Calculated properties

Calculations on the As-Cl pair (AsSi–ClC) in 4H-SiC (4H polytype, charge -1, spin 1/2, on the hexagonal site of C and the hexagonal site of Si, about C1 symmetry, nucleus: Cl with 2 Si at 2.12 to 2.40 Å, part of the defect, 2.4 Å from the atom with the most spin) with HSE06 yield a ³⁵Cl nuclear quadrupole coupling constant e²qQ/h of -24.0 MHz, an EFG asymmetry parameter η of 0.70, a Voronoi spin population of the atom of 0.020 electrons, a s-orbital spin population in the atom's PAW sphere of 0.002 electrons, an integrated p spin density inside the atomic PAW sphere of 0.011 electrons and a Nd↑ − Nd↓ in the atom's PAW sphere of 0.002 electrons.
Calculations on the gas-phase ion-pair formation e⁻ + C2F5CH=CH2 → CF3CF2CHCH⁺ (rearranged) + H⁻ + e⁻ (parent molecule: 3,3,4,4,4-pentafluoro-1-butene) with CCSD(T)//ωB97X-D3(BJ) (remark: not checked against measurements) yield a 0 K thermochemical limit for the reaction of 12.59 eV.
With PBEsol on rescaled r²SCAN geometries, we obtain for a free-standing 0.78 nm thick (10-10) film of Cu2Al3 [P-3m1] (7 atomic layers, both faces Al-terminated, 300 K, current along [0001]) (remark: not checked against measurements) a conductance per unit width in the ballistic limit of 5.24 G₀/nm, a Sharvin conductance per unit cross section GSh/A of 0.520 ×10¹⁵ S/m², a ballistic conductance per unit area normalised by its bulk value of 0.909 and an electrical conductivity normalized to the bulk value for the same constant relaxation time of 0.635.
With r²SCAN+rVV10, we obtain for the reaction 1/2 I2(g) → I(surface) on I-covered Ru(101̄0) at a coverage of 1.1 I atoms/nm², starting from the clean surface (cell area 0.92 nm²) (remark: this method missed its lab check; r2SCAN+rVV10's magnetism here may be an artefact) a mean ΔE_rxn from zero up to this coverage of -2.58 eV.
With r²SCAN with HSE06 band edges, we obtain for interstitial Ta in luzonite Ga3AlAs4 [P-43m] (an ordered alloy) (remark: a lower state may be missing) a zero-phonon energy for hole capture at a centre of charge +1 of 0.84 eV, a reorganization energy for hole capture by the q = +1 defect of 0.17 eV, a mean phonon energy Eph for capture of a hole by the +1 charge state of 23 meV, a lower bound to the Huang-Rhys S factor for hole capture at a centre in charge state +1 of 7.5, a ΔEb (classical, nonradiative hole capture, q = +1) of 0.65 eV and an emission FWHM at 300 K for hole capture in charge state +1 of 0.23 eV.
With PBEsol, we obtain for the Cu monomer on Al(111) with a quarter of the first-layer atoms replaced by Pd (remark: not checked against measurements; a lower route may have been missed; a lower site may have been missed; the adatom is metastable, as it's lower once it enters or rearranges the surface; the adatom is partly embedded, or the surface buckles under it; probably depends on the cell's size; the added element's arrangement is assumed) a lowest-barrier direction's hop activation energy of 0.817 eV.
With PBEsol, we obtain for diffusion of the interstitial N along the coincidence interface of NiAl(110) with Ru(0001) (matched at 8:15 surface cells, rotated by 30°, Ru strained by -0.2% and -2.2%) (remark: the same calculation in r2SCAN missed its lab check; an idealized interface) a migration barrier along [001] of 1.53 eV, a migration barrier along [11̄0] of 1.19 eV, a lowest activation energy for migration along the boundary minus that in the bulk of 0.68 eV and a migration barrier in the easiest direction minus the bulk's, plus the segregation energy of -0.45 eV.
Calculations on a wurtzite-structured Zn₀.₆₇Mg₀.₃₃O(0001) thin film with nitrogen-terminated WN(0001) top and bottom electrodes shorted together (8 cation monolayers (ML), ordered zigzag-chain arrangement of the rarer cation, NiAs-type WN lattice-matched to the film by strain, ideal abrupt interfaces, one domain, counting starts at the interface at the tail of P) with r²SCAN+rVV10 (remark: not checked against measurements; an electrode reconstructed) yield a Bader charge averaged over the cations in cation plane 1 of 1.45 e, a Bader charge averaged over the cations in cation plane 2 of 1.43 e, a Bader charge averaged over the cations in cation plane 3 of 1.41 e, a Bader charge averaged over the cations in cation plane 4 of 1.41 e, a Bader charge averaged over the cations in cation plane 5 of 1.41 e and a Bader charge averaged over the cations in cation plane 6 of 1.41 e.
With r²SCAN ΔSCF on r²SCAN+rVV10 geometries, we obtain for an I atom (in I3Si; bonded to Si; one of 2 alike) of reacted SiI4 (split into I3Si (on Hf and O) and I (on Hf)) on hydroxylated (1̄11) face of monoclinic-phase HfO₂ bearing 2.3 terminal and 2.3 bridging OH groups per square nanometer (at a coverage of 0.76/nm²) (remark: not checked against measurements; other products may be lower) a ΔBE(I 3d5/2) vs. I bonded to Si in SiI₄(g) of -0.94 eV, an I 3d5/2 CLS in the initial-state approximation, relative to I bonded to Si in isolated SiI₄ molecules of -0.03 eV and a final-state contribution to the I 3d5/2 core-level shift relative to I bonded to Si in gas-phase SiI₄ of -0.91 eV.
Calculations on the Co-doped Σ3 (111)[11̄0] coherent twin grain boundary of fcc Rh (dopant on Rh site, 5.33 dopant atoms/nm²) with LDA + Landauer transport (remark: the same calculation in r2SCAN missed its lab check on pure metals' clean boundaries; what a magnetic solute adds depends strongly on the functional; may not be converged) yield a spin-up RA product of 0.544 fΩ m² and a specific resistance, ↓ spin channel only of 0.309 fΩ m².
With r2SCAN, we obtain for Cl diffusion along the Σ11 (113)[1-10] symmetric tilt grain boundary in bcc Mo (remark: this method missed its lab check) an Em^[11̄0] (Cl interstitial/interstitialcy) of 0.94 eV and an Em^[332̄] (Cl interstitial/interstitialcy) of 3.58 eV.
Calculations on a V_N–2H complex near the Al₂O₃/Al₀.₂₅Ga₀.₇₅N(0001) interface (distance from interface 1 1.5 Å, within Al₀.₂₅Ga₀.₇₅N, (0001) Ga-face in contact with Al₂O₃) with HSE06 (remark: one site in one model; the passivant doesn't stay bonded at the defect; the defect moves or rebonds away from this site; its depth differs with its charge) yield a net spin magnetic moment in charge state +5 of 0.00 μB.
With r²SCAN-D4//ωB97X-D3(BJ), we obtain for the gas-phase abstraction Co(acac)2 + CH₃ → Co(CH₃C(O)CHC(CH₂)O)(acac) + CH₄ (acac: acetylacetonate) (remark: the same calculation in ωB97M-V missed its lab check on transition metals' reaction enthalpies) a heat of reaction ΔH at 298 K of -52.9 kJ/mol.
Calculations on a C atom (in a molecule with no bond to the surface; bonded to 3 H and C; one of 8 alike) of intact adsorbed Hf(NEt2)4 on TMS-functionalized α-cristobalite SiO₂(101) with 2.4 O-TMS and 2.4 OH per nm² (at a coverage of 0.61/nm²) with r²SCAN on r²SCAN+rVV10 geometries (remark: one of several forms of this termination) yield a Bader charge on C in the ground state of 0.02 e, a Bader charge of C with the core hole (hole charge included) of -1.11 e, a Bader electrons gained by the adsorbate upon core-hole creation (overestimates the charge transfer) of 0.04 and a CLS_max − CLS_min for C 1s over like atoms (initial state) of 0.28 eV.
With r²SCAN on HSE06 geometries, we obtain for C on Al's site next to Si on Al's site in α-Al2O3 [R-3c] (charge -1, spin 1/2, about C1 symmetry, nucleus: Al with 6 O at 1.81 to 2.07 Å, 2.82 Å from the atom with the most spin) (remark: the isotropic part lacks core polarization) an isotropic component of the aluminum-27 hyperfine interaction of 21.0 MHz and a ²⁷Al dipolar hyperfine coupling b (A∥ = a_iso + 2b) of 1.71 MHz.
Calculations on Ta on Hf's site next to a vacancy of Zr in HfZrO4 [Pc] (an ordered alloy, in its lowest form at each charge) with DD-r²SCAN (remark: not checked against measurements) yield a trace of the relaxation volume tensor for q = -4, EF at the VBM of 8.9 Å^3 and a relaxation volume at charge -4, Fermi level at the bottom of the conduction band of 0.2 Å^3.
Calculations on the etch step (*Si)2(*SiH)SiF + HF(g) + H2O(g) → (*Si)(*SiH)SiF2 + *SiH + H2O(g) (HF breaking the Si-Si back bond, with H2O as the proton's relay; doped with P; P in place of a subsurface Si, two bonds from the site) on Si(100)-(2×1), with one H on each dimer atom (1.18 nm² cell) with r²SCAN+rVV10 (remark: for very heavy doping, and the dopant's effect is uncertain by about 0.1 eV) yield a dipole moment change Δμz per cell (z pointing out of the surface, after minus before the step, any volatile product removed) of -0.21 e Å.
Calculations on an Al dopant on a Ti site (AlTi) in antiferrodistortive TiSrO₃ (total magnetic moment 2 μB for q = +1 and 1 μB for q = 0) with HISS (remark: one charge is never the lowest (negative U); depends on the cell's size; may include a distortion of the host itself; from an extrapolated curve; such barriers missed their lab check, and real ones can be far lower) yield a classical electron-capture energy barrier from the crossing of the configuration-coordinate curves, initial charge +1 of 0.74 eV, an electron capture barrier from Marcus theory (initial charge state +1) of 0.65 eV, a classical hole capture barrier at charge 0 from the configuration coordinate diagram of 0.07 eV and a Marcus-theory energy barrier to hole capture, initial charge 0 of 0.07 eV.
Calculations on a Si atom (bonded to 2 O at 1.62 to 1.63 Å and 2 Pt at 2.29 to 2.33 Å; 2.1 Å into the amorphous SiO2 from the electrode's outer plane) in a stack of a-SiO₂ between platinum (111) contacts with PBEsol ΔSCF on r²SCAN geometries (remark: atoms' shifts narrowly missed their lab check; one small model of the interface; the stack has a lower, rebuilt form; the oxide's binding energies are probably too high) yield a Si 2p BE (vs. EF, calibrated to one measured line) of 100.97 eV.
With r²SCAN on r²SCAN+rVV10 geometries, we obtain for the adsorbed product of the step AlMe2* → AlMe* + Me* (earlier: AlMe3 monomer dissociates at its bond to Me) on bare Ge(100), with buckled dimers (p(2×2)) (coverage 0.78 per nm²) (remark: the product may have lower forms) an adsorbate-induced VL shift vs. the surface before adsorption of -0.47 eV.
Calculations on an extra La atom in ordinary-density amorphous SiO₂ built by bond switching (averaged over the lowest-energy site in each cell) with r²SCAN+rVV10 on r²SCAN geometries (remark: not checked against measurements; the glass is a bond-switching model) yield a trap level Et − Ev (2+/3+) of 2.20 eV, a trap level Et − Ev (1+/2+) of 2.55 eV and a trap level Et − Ev (0/1+) of 4.99 eV.
Calculations on the reaction Ga(NMe2)2* + F* + Ga(NMe2)3(g) → Ga(NMe2)3* + GaF(NMe2)2(g) at a top Ga atom (originally bonded to 3 N and 3 F) on GaN(0001) with F:Ga(top) = 3:4 (cell area 1.40 nm²) with ωB97M-V//r²SCAN+rVV10 (remark: not checked against measurements; a state may be metastable; includes a rearrangement of the surface; the polar slab has an unscreened field) yield a reaction energy of the ligand's uptake of 0.93 eV.
With LAK with a full core hole on r²SCAN geometries, we obtain for an O atom (neighbours Zn at 1.95 Å (which has 3 O), Zn at 1.97 Å (4 O), Zn at 2.02 Å (4 O), Zn at 2.02 Å (4 O); 2.99 Å from the defect) at an O vacancy (charge 0; the missing O was bonded to 2 Ga and 1 Zn; nearest metals Ga at 1.5 Å, Ga at 1.5 Å, Zn at 2.1 Å, Zn at 3.0 Å and Zn at 3.4 Å) in non-crystalline Ga-Zn oxide of metal composition Ga:Zn = 1:5 (1 eV broadening applied, energy calibrant: measured ZnO peak) (remark: such values missed their lab check; a learned potential made the glass) a rising-edge energy at 0.25 Mb in the O K-edge absorption spectrum of 531.76 eV, an O K-edge XAS centroid (528–548 eV) of 538.73 eV, an O K-edge XANES peak energy (peak 1 of 3) of 534.7 eV, a hν at the 2nd of 3 O K-edge absorption maxima of 537.1 eV and a hν at O K-edge XAS peak 3 of 3 of 543.2 eV.
With PW6B95-D3(BJ)//ωB97X-D3(BJ), we obtain for the gas-phase ligand-exchange reaction Co(acac)2 + SiH₂Cl₂ → Co(acac)Cl + SiH₂ClOC(CH₃)(CHC(CH₃)(O)) (acac: acetylacetonate) (remark: not checked against measurements; the saddle lies below the separated products) an enthalpy of activation at 298 K relative to the separated reactants on the quartet path of 17.6 kJ/mol.
With HISS, we obtain for a regular Si-O bond near the interface of orthorhombic HfO2(100) on amorphous SiO2 (0.6 Å into the amorphous SiO2 from interface 1, total charge 0, reaction: among the atoms of Si-O + H2O, a step that breaks Hf-O, Hf-O and O-H and forms Hf-O and O-H) (remark: one path at one site in one model; a more direct path may be much lower; not checked against measurements) an Ea,fwd of 1.97 eV and an energy of the transition state relative to the final state of 0.41 eV.
With RPBE//r²SCAN+rVV10, we obtain for a neutral Se atom on P's site in clean InP(110) (1.47 nm² cell) (remark: r2SCAN+rVV10 missed its lab check) an E_seg (layer 6 → top layer), negative if favorable of -0.87 eV, a 6th-to-2nd-layer segregation energy, negative when segregation is favoured of -0.39 eV, a segregation energy from the 6th to the 3rd atomic layer, negative if favorable of -0.25 eV and an energy of the atom in the fourth layer relative to the sixth layer of -0.13 eV.
Calculations on the etch step (*Ge)(*Si)(*SiH)GeF + HF(g) → (*Ge)(*SiH)GeF2 + *SiH (HF breaking the Ge-Si back bond) on Si0.5Ge0.5(100)-(2×1), with one H on each dimer atom (at the Ge that starts bonded to F at 1.77, Si at 2.40, Si at 2.46 and Ge at 2.44 Å, whose 2.40 Å bond breaks, 1.22 nm² cell) with r²SCAN+rVV10 (remark: this method missed its lab check on barriers; one random arrangement of the alloy) yield an E_act (adsorbed reactants → TS) of 1.84 eV, an ETS (relative to separated reactants) of 1.26 eV and a backward activation energy Ea,b of 1.42 eV.
Calculations on a regular Hf-O bond near the interface of HfO₂ on GaN(0001) (1.4 Å into the amorphous HfO2 from interface 1, the Ga face, (0001), of GaN against HfO2, total charge 0, reaction: among the atoms of Hf-O + H2, a step that breaks H-H and forms O-H, Hf-H and Hf-H) with r2SCAN (remark: one path at one site in one model; not checked against measurements) yield an energy of the reaction-path starting point relative to the neutral site and H₂ at infinite separation of 1.18 eV and a final-state energy, EFS, with the bare neutral site and H₂ in the gas phase as the energy zero of 1.16 eV.
With RPBE on rescaled r²SCAN geometries, we obtain for a freestanding 1-nm-thick (112̄0)-oriented thin film of Al₃Ni₂ [No. 164] (5-atomic-layer-thick film) (remark: this method missed its lab check on elements' work functions) a WF of 4.60 eV.
Calculations on Br trapped at a vacancy of Si in IrSi [Pnma] (Br next to 6 Ir and 4 Si) with r2SCAN yield a QTAIM atomic charge q(Br) of -0.17 e and a Bader atomic volume of bromine of 16.6 Å^3.
With r²SCAN+rVV10//rev-vdW-DF2, we obtain for atomic H adsorbed on Ir(111) precovered with 2.5 hfac per nm² (1.61 nm² cell, hfac: hexafluoroacetylacetonate) (remark: the same calculation in rev-vdW-DF2 missed its lab check on clean surfaces; the clean surface's cell may differ in width) a change in adsorbate binding energy from the clean surface (positive = weakened, negative = strengthened) of 0.04 eV.
Calculations on the TiSi₂(131) surface step SiCl₃CH₃(ad) → SiCl₂CH₃(ad) + Cl(ad) (Strukturbericht C54, Si/Ti-terminated, cell edges a < b < c) with RPBE//rev-vdW-DF2 (remark: not checked against measurements) yield a reaction energy at infinite separation of the adsorbed species of -1.82 eV.